Computed values

Calculations on one impact of a neutral 5 eV H atom on Si(100)-(2×1):Br with one Br per dimer Si atom (incident along the normal, on a line that passes 0.93 Å from Br 2.1 Å above the top and 0.70 Å from Si at the top, slab at 0 K, at the moment of the greatest force on the projectile) with PBEsol on r²SCAN geometries (remark: not checked against measurements; one trajectory, not a mean) yield a system potential energy measured from that of the unperturbed target and the free projectile of 4.02 eV.
With DFT (r2SCAN), we obtain for one impact of a neutral 50 eV Ar atom on fluorinated (1̄11) surface of monoclinic HfO₂, carrying 18.3 F per nm², after 4.6 exchanges per nm², each of an O for 2 F (incident along the normal, on a line that passes 0.85 Å from F 2.1 Å below the top and 1.61 Å from Hf 2.9 Å below the top, slab at 0 K, at the moment of the greatest force on the projectile) (remark: not checked against measurements; one trajectory, not a mean) a system potential energy measured from that of the unperturbed target and the free projectile of 12.45 eV.